{"formula": "sapphire (Al2O3)", "case": "indium atom occupying an aluminum lattice site (In_Al), q = +1, S = 1/2, approximately C1 symmetry", "xc": "r²SCAN on HSE06 geometries", "net spin on all the Al atoms [electrons]": -0.02, "net spin on all the In atoms [electrons]": 0.01, "net spin on all the O atoms [electrons]": 1.01}